Q: What does r2SCAN give for Ba3Ti3O8 (#123)?
A: The crystal density is 5.85 g/cm^3 and the cohesive energy (E_coh) is 6.31 eV per atom.